Compound; Space group; System; Method; Remark; Result
amorphous SiO2 with 4.1 F per nm²; -; "etch step (*O)SiF3 + HF(g) + NH3(g) → *OH + NH3(g) + SiF4(g) (HF breaking the last Si-O back bond, with NH3 as the proton's relay; once the site has reacted with 2 HF), at the Si that starts bonded to F at 1.56, F at 1.57, F at 1.57 and O at 1.60 Å, whose 1.60 Å bond breaks, 1.45 nm² cell"; r2SCAN+rVV10; "a proton is already shared or passed in the adsorbed state; one patch of a glass that a learned potential made; one site of one small amorphous model; the surface is metastable, as it has a lower form"; ZPE correction to the coadsorption energy of both molecules before reaction 0.22 eV
BN; #216; C at the B position neighboring Mg at the B position, charge -1, spin 1/2, about C1 symmetry, nucleus: Mg with 4 N at 1.82 to 1.84 Å, part of the defect, 2.61 Å from the atom with the most spin; hybrid DFT (HSE06); "this charge is never the stable one; the isotropic part lacks core polarization"; "smallest-magnitude principal value of the ²⁵Mg hyperfine tensor -0.87 MHz; intermediate-magnitude principal value of the ²⁵Mg hyperfine tensor -1.07 MHz; principal value of A(²⁵Mg) with the greatest magnitude -1.91 MHz"
gaseous Ir(OMe)2; -; name: dimethoxoiridium; binary-encounter-Bethe (BEB) theory on G0W0 levels//ωB97X-D3(BJ); "not checked against measurements; a ground state's spin is unsure"; "maximum total electron-impact ionization cross section 17.2 Å²; electron energy E_max at peak ionization cross section 76 eV"
AlN(10-10) with 1 ML of NH2 on Al and 1 ML of H on N (1 ML = one per top-layer atom of that element); -; "Cl atom (bonded to Si; accepting an H bond from N; one of 2 alike) of intact adsorbed SiH2Cl2, θ = 1.08 nm⁻²"; PBEsol ΔSCF on r2SCAN+rVV10 geometries; "its lab check passed, but had no case like this; partly dissociated, with a bond stretched by over 18%"; Cl 2p3/2 BE (vs. E_vac of the adsorbate-free surface, one-point calibration to experiment) 201.74 eV
initially bare Mo(211), after adsorbing 12.4 Br per nm²; -; removal of one surface atom as MoBr5(g), 0.97 nm² cell; RPBE//r2SCAN+rVV10; "not checked against measurements; a rebuilt layer, which a real surface needn't reach; an upper bound; r2SCAN+rVV10's magnetism here may be an artefact"; energy of removal at the most favourable site found, using surface ligands where any are needed -1.46 eV
Si; -; Zn on a lattice site neighboring an interstitial Na atom, charge 0, spin 1/2, about Cs symmetry, nucleus: Si with 4 Si at 2.35 to 2.36 Å, 6.05 Å from the atom with the most spin; r2SCAN on HSE06 geometries; "probably depends on the cell's size; the isotropic part lacks core polarization"; "Fermi-contact hyperfine coupling a for silicon-29 -8.56 MHz; ²⁹Si anisotropic hyperfine parameter b (with A∥ = a + 2b) -3.59 MHz"
monoclinic HfO2; #14; C at the O position neighboring Zr at the Hf position, charge +1, spin 1/2, on the O site with 3 Hf at a mean 2.08 Å, about C1 symmetry, nucleus: Hf with 7 O at 2.05 to 2.24 Å, 2.99 Å from the atom with the most spin; hybrid DFT (HSE06); the isotropic part lacks core polarization; "smallest-magnitude principal value of the ¹⁷⁷Hf hyperfine tensor 6.23 MHz; ¹⁷⁷Hf principal hyperfine coupling constant (middle by magnitude) 6.57 MHz; largest-magnitude principal value of the ¹⁷⁷Hf hyperfine tensor 9.34 MHz"
amorphous In-Ga-Zn oxide (In:Ga:Zn = 2:1:3); -; Zn atom (bonded to 4 O at 1.89 to 2.16 Å), defect-free, quenched sample 6; r2SCAN with semicore states; "such values missed their lab check; a learned potential made the glass"; QCC C_Q for Zn-67 28.3 MHz
a-Ga-Zn-O (cation ratio Ga:Zn = 1:5); -; "Zn atom (neighbours O at 1.94, 1.94, 2.06, 2.14 and 2.35 Å; nearest metal Zn at 2.95 Å; 2.51 Å from the defect) at interstitial H (charge +1; as a hydroxyl; nearest metals Zn at 2.4 Å, Zn at 2.4 Å, Zn at 2.5 Å, Zn at 2.6 Å and Zn at 2.8 Å)"; r2SCAN ΔSCF; "not checked against measurements; a learned potential made the glass; includes a lasting rearrangement of the glass; without the cell's charged background, about 0.2 eV higher per unit of positive charge"; Zn 2p core-level binding energy shift relative to the Zn average in the defect-free film -0.48 eV
short-circuited Ag(111)/Hf0.5Zr0.5O2(001)/Ag(111) capacitor with a polar Pca2_1 film; -; 8 cation planes thick, ordered alloy, fcc Ag strained to fit the film, abrupt single-domain model, polarization counted from cubic fluorite, polarized from bottom to top, with one O moved from the film's outermost layer into the electrode at the top interface, one per 79 Å², neutral cell, planes counted from the interface that the polarization points away from; r2SCAN+rVV10; not checked against measurements; "DOS at the Fermi level in cation layer 7 0.0072 per eV per cation; DOS at the Fermi level in cation layer 8 0.16 per eV per cation"
CHF3 on unpassivated GaN(10-10); -; molecular adsorbate, areal density 1.01 nm⁻²; rev-vdW-DF2//r2SCAN+rVV10; not checked against measurements; adsorption energy E_ads (negative = exothermic) -0.42 eV
Ti; P63/mmc; Cl trapped at a vacancy; DFT (r2SCAN); not checked against measurements; "log₁₀ cv for 50% Cl trapping at 100 °C (cv in vacancies per host atom) -16.5; log₁₀ cv for 50% Cl trapping at 400 °C (cv in vacancies per host atom) -9.6; log₁₀ cv for 50% Cl trapping at 800 °C (cv in vacancies per host atom) -6.5"